Simulation summary

formula & space group & case & method & result & experiment \\
\hline
Mg₂OsH₆ & Fm-3m, cubic & - & PBEsol0 & calculated widest DOS gap near the Fermi level EF 5.322 eV; calculated energy gap between occupied and unoccupied states 5.322 eV & - \\
MgZnAl₄O₈ & P1, triclinic & Al-site Sn (Sn_Al) (site 4 of 4), 1/8 substitution & r2SCAN & calculated widest DOS gap near the Fermi level EF 2.441 eV; calculated energy gap between occupied and unoccupied states 0.000 eV & - \\
15R-zinc sulfide & - & - & HSEsol & calculated widest DOS gap near the Fermi level EF 3.264 eV; calculated energy gap between occupied and unoccupied states 3.264 eV & ZnS (zincblende, F-43m): band gap = 3.68 eV (300 K) \\
Cs2O & Pnnm & N substituting for O, 1 in 8 & HSE06@PBE & calculated widest DOS gap near the Fermi level EF 1.710 eV; calculated energy gap between occupied and unoccupied states 1.710 eV; total magnetic moment per cell 1 Bohr magnetons; largest local magnetic moment (spin contribution) 0.304 Bohr magnetons & Cs2O (R-3m): band gap = 2.0 eV (n-type) \\